First-principles data

According to LAK on r2SCAN geometries, an In atom (bonded to 6 O; 3.32 Å from the defect) at an O vacancy (charge 0; the missing O was bonded to 2 In and 1 Zn; nearest metals Zn at 1.7 Å, In at 1.9 Å, In at 2.1 Å, In at 3.3 Å and Zn at 3.5 Å) in amorphous In-Ga-Zn-O (In:Ga:Zn = 2:1:3) (remark: such values missed their lab check, which had only other elements; a learned potential made the glass; it may ionize in a larger cell) has a quadrupole coupling C_Q of ¹¹⁵In of -159 MHz.
According to r2SCAN+rVV10, hydroxyl-terminated monoclinic-phase ZrO2(-111) carrying 4.5 bridging OH groups per nm², after 3.0 OH groups per nm² were each replaced by one F (1.33 nm^2 surface supercell) has a mean Bader charge (added F bonded to 1 Zr) of -0.79 e and a mean F-Zr bond length (added F bonded to 1 Zr) of 2.065 Å.
At the r2SCAN+rVV10//rev-vdW-DF2 level, the reaction SiHF3* → SiF3* + H* on Ir(211) (remark: the same calculation in rev-vdW-DF2 missed its lab check; it probably has a faster way to split; DFT didn't follow the whole path) shows an activation barrier from the adsorbed reactant of 0.52 eV and an energy of the transition state relative to the gas-phase reactant of 0.13 eV.
According to HSE06 ΔSCF on r2SCAN+rVV10 geometries, an Al atom (in C2H7AlN; bonded to N and C, and to 2 O of the surface) of the adsorbed product of the step O-AlEt2* + NH3 → O-AlEt(NH2)* + C2H6 (earlier: AlEt3 monomer binds at O-H and loses Et as C2H6) on α-cristobalite SiO2(101) with 4.9 single silanols per nm² (coverage 0.61 per nm²) (remark: not checked against measurements; the product may have lower forms) has a core-level Al 2p3/2 binding-energy shift (relative to Al bonded to 3 C in gaseous AlEt3) of 0.43 eV.
At the HSE06-D3(BJ)//r2SCAN+rVV10 level, the reaction Al (adatom) + Si (top layer) → Al (top layer) + Si (adatom) (an adatom's exchange into the top layer) on clean Si0.5Ge0.5(001)-2×1, strained to the lattice of Si (−2.0%) (2.36 nm² cell) (remark: not checked against measurements; one random arrangement of the alloy) shows an activation barrier of 1.30 eV and a reverse barrier (from an intermediate) of 0.77 eV.
At the detailed balance with unit sticking on r2SCAN+rVV10//rev-vdW-DF2 level, the aluminum acetylacetonate species Al(acac)(CH3)2 on Mo(111) (acac: acetylacetonate) (remark: the same calculation in rev-vdW-DF2 missed its lab check on binding energies) shows a log10 of the desorption rate constant in s⁻¹ (200 °C) of -18.3, a log10 of the desorption rate constant in s⁻¹ (300 °C) of -11.6 and a log10 of the desorption rate constant in s⁻¹ (400 °C) of -6.9.
According to scalar-relativistic PBE0, an isolated pair of neutral He and Pt atoms (lowest electronic state found, classical scattering by the repulsive part of the potential, by centre-of-mass energy) (remark: not checked against measurements) has a momentum-transfer cross section (at 100 eV) of 1.66 Å², a momentum-transfer cross section (at 300 eV) of 0.908 Å², a momentum-transfer cross section (at 1000 eV) of 0.401 Å² and a momentum-transfer cross section (at 3000 eV) of 0.161 Å².
At the r2SCAN meta-GGA level, a Zn atom (bonded to 4 O; 3.55 Å from the defect) at an O vacancy holding one H (charge +1; as H on metal; the missing O was bonded to 3 In and 1 Zn; nearest metals In at 1.8 Å, In at 2.5 Å, In at 2.8 Å, In at 2.9 Å and Zn at 3.0 Å) in InGaZnO4 in a low-density amorphous state at 5.53 g/cm³ (remark: not checked against measurements; a learned potential made the glass; without the cell's charged background, about 0.2 eV higher per unit of positive charge; with the core hole its sign may differ) shows an initial-state Zn 1s binding-energy shift (relative to its element's mean in the defect-free film) of -0.13 eV and an initial-state Zn 1s binding-energy shift (relative to the same atom without the defect) of -0.08 eV.
According to RPBE ΔSCF on r2SCAN+rVV10 geometries, a surface Al atom (bonded to 6 Ru and 2 Al, and to N and Ta of the adsorbate; 0.2 Å above the adsorbate-free surface's top heavy atom) beside reacted Ta(NMe2)5 (split into C8H24N4Ta (on Al and Ru), C2H5N (on Al and Ru) and H (on Ru)) on bare RuAl(110) (coverage 1.00 per nm²) (remark: its lab check passed, but had no case like this; other products may be lower) has a core-level Al 2p3/2 binding-energy shift (relative to the substrate's own line) of 0.90 eV.
According to RPBE, the point defect O_i in Al3Hf (I4/mmm) (TiAl3 prototype, Pearson symbol tI8) (remark: not checked against measurements) has a formation energy relative to that of O's most stable site (extreme Al-rich limit, where a native defect costs no energy) of 0.72 eV, a formation energy relative to that of O's most stable site (extreme Hf-rich limit, where a native defect costs no energy) of 0.00 eV and a formation energy relative to that of O's most stable site (chemical potentials midway between their two extremes) of 0.00 eV.
According to HSE06 hybrid DFT, the point defect Va_O in hexagonal La2O3 (P-3m1) (O site with La coordination number 6 and average bond distance 2.73 Å, supercell moment 0 μB for charge 0, 1 μB for charge -1) (remark: one charge is never the lowest (negative U); from an extrapolated curve; such barriers missed their lab check, and real ones can be far lower) has a classical capture barrier from the configuration-coordinate curves (electron capture at charge 0) of 0.14 eV and a Marcus capture barrier (electron capture at charge 0) of 0.14 eV.
According to rev-vdW-DF2//r2SCAN+rVV10, the reaction CF3C2H4SH → C3H4F3S* + H* (by C-H scission) on clean Cu(111) surface (simulation cell cross-section 0.88 nm²) (remark: r2SCAN+rVV10 missed its lab check on barriers) has an activation barrier (from the adsorbed state) of 1.49 eV and a transition-state energy (relative to the separated reactants) of 0.75 eV.
At the r2SCAN+rVV10 level, the reaction Ru(PhEt)(Et-chd) → Ru(PhEt)* + Et-chd* (Ru(PhEt)(Et-chd) = (1-ethyl-1,4-cyclohexadiene)(ethylbenzene)ruthenium) at a full inhibitor layer of butylphosphonic acid (bound by BuPO3H2 → PC4H10O3* + ½ H2; 5.6 per nm²), less one molecule per cell, on clean TiN (100) facet (simulation cell cross-section 1.78 nm²) (remark: not checked against measurements; a surface atom is drawn up, over an unknown barrier; from a constrained structure, not a true saddle; its electronic state is in doubt) shows a transition-state energy (relative to the separated reactants) of 7.91 eV, an activation barrier (from the adsorbed state) of 8.52 eV and a shift of the transition-state energy by the inhibitor (inhibited less uninhibited surface, each at its best site) of 7.80 eV.
According to HSE06-D3(BJ)//r2SCAN+rVV10, the reaction Mg* + 2 F* + DME(g) → Mg vacancy + MgF2(DME)(g) (DME = 1,2-dimethoxyethane) at a top Mg atom (originally bonded to 5 F) on MgF2 surface with (110) orientation (1.58 nm^2 surface supercell) (remark: not checked against measurements) has an overall reaction energy per atom removed of 4.26 eV.
According to DFT (PBEsol), perovskite-type BaTiO3 with 1 Ba on the Ti sublattice and 1 vacancy on the O sublattice per 8 formula units (most favorable arrangement found, cell and ions relaxed, space group Cm (No. 8), referred to pseudo-cubic axes a ≤ b ≤ c) (remark: the same calculation in r2SCAN+rVV10 missed its lab check; the cell is polar, so this may be a frozen ferroelectric's response) has a soft-mode frequency along a of 61 cm-1, a soft-mode frequency along b of 61 cm-1, a soft-mode frequency along c of 61 cm-1, a soft-mode share of the ionic permittivity along a of 0.13, a soft-mode share of the ionic permittivity along b of 0.13 and a soft-mode share of the ionic permittivity along c of 0.11.
According to HSE06 on r2SCAN+rVV10 geometries, a 5-layer WSe2 slab with the stacking sequence AbA-CaC-AcA-CbC-BcB (site letters run upward through the stack, cations lowercase and anions uppercase) (remark: not checked against measurements) has a calculated band gap of 1.62 eV.
According to rev-vdW-DF2, gamma-Ni31Si12 (remark: not checked against measurements) has a harmonic free energy of formation at 200 °C of -0.484 eV/atom, a harmonic free energy of formation at 300 °C of -0.487 eV/atom and a harmonic free energy of formation at 400 °C of -0.489 eV/atom.
At the ωB97M-V/C-PCM//B3LYP-D4 with no outer waters and a literature proton hydration energy level, the reaction [Ni(H2O)6]³⁺ ⇌ [Ni(OH)(H2O)5]²⁺ + H⁺ in aqueous solution (remark: the same calculation in ωB97M-V/SMD missed its lab check; a ligand is largely a radical, so the oxidation state is only formal) shows a pKa at 25 °C of -30.8.
According to r2SCAN + a Boltzmann size-effect model, Li2AgAl (F-43m) ((111) single crystal, in-plane transport perpendicular to [10-1], fully diffuse surface scattering (p = 0)) (remark: not checked against measurements; its bulk resistivity comes from a calculation that missed its lab check) has a square-wire resistivity at 295 K (5 nm wide) of 23.4 μΩ cm, a square-wire resistivity at 295 K (10 nm wide) of 14.9 μΩ cm and a square-wire resistivity at 295 K (20 nm wide) of 10.6 μΩ cm.
At the r2SCAN meta-GGA level, O-vacancy-assisted migration of O-site F in theta-Al2O3 (path: the lowest for long-range travel along one line, charge +3) (remark: the pair may not be bound; a rival form or path lies close; not checked against measurements) shows a lowest principal value of the saddle's elastic dipole less the ground state's orientation average (positive if it expands the crystal) of -9.0 eV, a middle principal value of the saddle's elastic dipole less the ground state's orientation average (positive if it expands the crystal) of 6.7 eV and a highest principal value of the saddle's elastic dipole less the ground state's orientation average (positive if it expands the crystal) of 11.8 eV.
At the transition-state theory on r2SCAN+rVV10 level, the reaction Hf(NMe2)4 → Hf(NMe2)3* + NMe2* (Hf(NMe2)4 = tetrakis(dimethylamido)hafnium) at a full inhibitor layer of (dimethylamino)trimethylsilane (bound by SiMe3(NMe2) + H* → SiC3H9* + C2H7N; 2.7 per nm²), less one molecule per cell, on amorphous MoO3 with 4.1 OH/nm² (model of the native oxide on Mo) (surface cell area 1.46 nm², p = 10 Pa) (remark: not checked against measurements; from a constrained structure, not a true saddle; one patch of a glass that a learned potential made; with estimated vibrations) shows a log10 of the prefactor of the reaction from the adsorbed state in s⁻¹ (250 °C) of 10.8 and a log10 of the rate constant of the reaction from the adsorbed state in s⁻¹ (250 °C) of 0.7.
At the r2SCAN+rVV10 level, HfCl4 adsorbed on the clean m-HfO2(-111) surface (adsorbed without dissociation, 0.76/nm²) (remark: not checked against measurements; partly dissociated, with a bond stretched by over 18%) shows an adsorption energy (negative if bound) of -3.48 eV.
According to HSE06 hybrid DFT, a N3≡Ga• dangling bond near the Si3N4/GaN polar-face interfaces (0.6 Å into the GaN from interface 1, the Ga face, (0001), of GaN against Si3N4, total charge 0, reaction: Ga-H + HF → Ga-F + H2) (remark: one path at one site in one model; not checked against measurements) has a reverse barrier of 0.87 eV.
According to HSE06 hybrid DFT, polar orthorhombic (Pca21) ZrO2 with Y on 12.5% of the cation sites and compensating vacancies on 3.12% of the O sites, with the dopants filling adjacent cation planes in turn, normal to the polar phase's b axis (unstrained Zr28Y4O62 supercell) (remark: not checked against measurements; the polar phase is strongly distorted) has a Hill bulk modulus of 198 GPa and a Hill shear modulus of 89 GPa.